DFT results

r2SCAN and PBEsol+U run on Na10EuSn12 [I-43m] (remark: signs depend on the cell's orientation) finished: piezoelectric coefficient e14 = -0.16 C/m2